Computed values

Q: What does PBEsol ΔSCF on r²SCAN+rVV10 geometries give for a surface Zr atom (bonded to 8 O; 1.9 Å below the adsorbate-free surface's top heavy atom) beside intact adsorbed SiMe3(OEt) on hydroxylated monoclinic ZrO2(-111) surface (4.5 bridging OH/nm²) (0.75 nm⁻² coverage) (remark: its lab check passed, but had no case like this; its calibration, in a metal, may not carry over; a bond of the surface opens; less sure for a transition metal in a compound)?
A: The Zr 3d5/2 core ionization energy (relative to the vacuum level of the surface with no adsorbate, calibrated using one experimental peak) is 185.92 eV.